We ran r2SCAN on monoclinic LaY2C6 (C2/m, #12) and found that its shear modulus is 43.7 GPa, its Young's modulus is 116 GPa, its Poisson ratio is 0.32, its density is 4.80 g/cm³, its hydrostatic bulk modulus is 106 GPa and its universal anisotropy index is 7.4.
We ran r2SCAN on Cu4O3 (I41/amd) and found that its shear modulus is 23.1 GPa, its Young's modulus is 65.6 GPa, its Poisson ratio is 0.42, its density is 6.06 g/cm³, its hydrostatic bulk modulus is 132 GPa and its universal anisotropy index is 4.0. Experimentally, Cu4O3 (I41/amd) has a density of 6.04 g/cm³ (paramelaconite, tetragonal).
We ran r2SCAN on monoclinic CsH2PO4 (P2_1, #4) and found that its shear modulus is 10.4 GPa, its Young's modulus is 27.1 GPa, its Poisson ratio is 0.30, its density is 3.25 g/cm³, its hydrostatic bulk modulus is 21.0 GPa and its universal anisotropy index is 2.5. Measurements on CsH2PO4 (monoclinic, P21/m) find a density of 3.2 g/cm³.
We ran r2SCAN on tetragonal NiRhPtZn (I-4m2, #119) and found that its shear modulus is 73.5 GPa, its Young's modulus is 198 GPa, its Poisson ratio is 0.35, its density is 13.2 g/cm³, its hydrostatic bulk modulus is 213 GPa and its universal anisotropy index is 3.0.
When UIr2 (Fd-3m) is calculated with r2SCAN, the shear modulus is 100 GPa, the Young's modulus is 260 GPa, the Poisson ratio is 0.30, the density is 19.4 g/cm³, the hydrostatic bulk modulus is 213 GPa and the universal anisotropy index is 0.28. As measured, it has a density of 19.62 g/cm³ (MgCu2 type (C15), 293 K, X-ray powder diffraction).
When LaY2 (P-3m1) is calculated with r2SCAN, the shear modulus is 21.0 GPa, the Young's modulus is 52.0 GPa, the Poisson ratio is 0.24, the density is 5.02 g/cm³, the hydrostatic bulk modulus is 33.1 GPa and the universal anisotropy index is 1.9.
We ran r2SCAN on BaNbF6 (P-1) and found that its shear modulus is 22.5 GPa, its Young's modulus is 57.1 GPa, its Poisson ratio is 0.27, its density is 4.86 g/cm³, its hydrostatic bulk modulus is 40.8 GPa and its universal anisotropy index is 1.2.
When cubic Pt7In (Fm-3m, #225) is calculated with r2SCAN, the shear modulus is 55.3 GPa, the Young's modulus is 154 GPa, the Poisson ratio is 0.39, the density is 19.5 g/cm³, the hydrostatic bulk modulus is 244 GPa and the universal anisotropy index is 0.20.
We ran r2SCAN on tetragonal Zr2Pt2InBi (I-42d, #122) and found that its shear modulus is 58.9 GPa, its Young's modulus is 154 GPa, its Poisson ratio is 0.31, its density is 11.1 g/cm³, its hydrostatic bulk modulus is 133 GPa and its universal anisotropy index is 0.05.
When hexagonal CsHg(NO3)Cl2 (P6_3/mmc, #194) is calculated with r2SCAN, the shear modulus is 6.3 GPa, the Young's modulus is 16.6 GPa, the Poisson ratio is 0.32, the density is 4.42 g/cm³, the hydrostatic bulk modulus is 13.4 GPa and the universal anisotropy index is 0.84.
When monoclinic CuAl2(P2O7)2 (P2_1/c, #14) is calculated with r2SCAN, the shear modulus is 63.5 GPa, the Young's modulus is 150 GPa, the Poisson ratio is 0.18, the density is 3.10 g/cm³, the hydrostatic bulk modulus is 77.1 GPa and the universal anisotropy index is 0.28.
We ran r2SCAN on tetragonal Sc4WRu5 (P4/mmm, #123) and found that its shear modulus is 77.5 GPa, its Young's modulus is 202 GPa, its Poisson ratio is 0.30, its density is 9.02 g/cm³, its hydrostatic bulk modulus is 171 GPa and its universal anisotropy index is 0.20.
When monoclinic Sr2CoGa6 (C2/m, #12) is calculated with r2SCAN, the shear modulus is 23.0 GPa, the Young's modulus is 59.0 GPa, the Poisson ratio is 0.28, the density is 5.66 g/cm³, the hydrostatic bulk modulus is 41.7 GPa and the universal anisotropy index is 3.1.
When monoclinic GaVF4 (C2/c, #15) is calculated with r2SCAN+U, the shear modulus is 25.9 GPa, the Young's modulus is 62.9 GPa, the Poisson ratio is 0.21, the density is 3.94 g/cm³, the hydrostatic bulk modulus is 36.4 GPa and the universal anisotropy index is 0.90.
We ran r2SCAN+rVV10 on tetragonal In2AlAs3 (I-4m2, #119) and found that its shear modulus is 32.9 GPa, its Young's modulus is 84.5 GPa, its Poisson ratio is 0.29, its density is 5.09 g/cm³, its hydrostatic bulk modulus is 65.6 GPa and its universal anisotropy index is 0.60.
We ran r2SCAN+rVV10 on KV3Sb5 (P6/mmm) and found that its shear modulus is 14.2 GPa, its Young's modulus is 37.7 GPa, its Poisson ratio is 0.33, its density is 5.73 g/cm³, its hydrostatic bulk modulus is 28.7 GPa and its universal anisotropy index is 9.0.
We ran r2SCAN on tau-boride Ni20Al3B6 and found that its shear modulus is 99.3 GPa, its Young's modulus is 262 GPa, its Poisson ratio is 0.32, its density is 7.84 g/cm³, its hydrostatic bulk modulus is 239 GPa and its universal anisotropy index is 0.02.
When tetragonal Ti3Ni2Pd (P4/mmm, #123) is calculated with r2SCAN, the shear modulus is 55.6 GPa, the Young's modulus is 149 GPa, the Poisson ratio is 0.34, the density is 7.17 g/cm³, the hydrostatic bulk modulus is 157 GPa and the universal anisotropy index is 0.08.
We ran r2SCAN+rVV10 on monoclinic C3H5AgOS2 (P2_1/c, #14) and found that its shear modulus is 7.3 GPa, its Young's modulus is 18.8 GPa, its Poisson ratio is 0.29, its density is 2.70 g/cm³, its hydrostatic bulk modulus is 14.1 GPa and its universal anisotropy index is 0.41.
We ran r2SCAN on rhombohedral Bi2Ti3(PO4)6 (R3, #146) and found that its shear modulus is 32.9 GPa, its Young's modulus is 83.3 GPa, its Poisson ratio is 0.27, its density is 4.08 g/cm³, its hydrostatic bulk modulus is 59.2 GPa and its universal anisotropy index is 0.44.
When CaCoNiGe2 (I-4m2) is calculated with r2SCAN, the shear modulus is 57.6 GPa, the Young's modulus is 144 GPa, the Poisson ratio is 0.25, the density is 6.15 g/cm³, the hydrostatic bulk modulus is 94.5 GPa and the universal anisotropy index is 0.16.
When orthorhombic SrGd2O4 (Pnma, #62) is calculated with r2SCAN, the shear modulus is 60.6 GPa, the Young's modulus is 153 GPa, the Poisson ratio is 0.26, the density is 7.31 g/cm³, the hydrostatic bulk modulus is 101 GPa and the universal anisotropy index is 0.31.
We ran r2SCAN on rhombohedral BaMg2V2O8 (R-3, #148) and found that its shear modulus is 47.3 GPa, its Young's modulus is 117 GPa, its Poisson ratio is 0.24, its density is 4.15 g/cm³, its hydrostatic bulk modulus is 64.3 GPa and its universal anisotropy index is 0.96.
We ran r2SCAN on tetragonal YAg6Si2 (P4/mmm, #123) and found that its shear modulus is 35.6 GPa, its Young's modulus is 95.7 GPa, its Poisson ratio is 0.35, its density is 8.16 g/cm³, its hydrostatic bulk modulus is 103 GPa and its universal anisotropy index is 0.60.